Calculated properties

With r2SCAN+rVV10, we obtain for BaSe$_4$Ta$_2$ [Pbcm] (elements: metals) a lowest antisite pair formation energy of 6.98 eV.

With r2SCAN, we obtain for SrMg2Si2 [I4/mmm] (elements: metals) a lowest antisite pair formation energy of 1.95 eV.

With HSE06, we obtain for O$_{12}$Pb$_4$TiZr$_3$ [I4mm] a lowest antisite pair formation energy of 0.04 eV.

With r2SCAN, we obtain for Hf$_2$N$_2$Te [Immm] (elements: metals) a lowest antisite pair formation energy of 10.17 eV.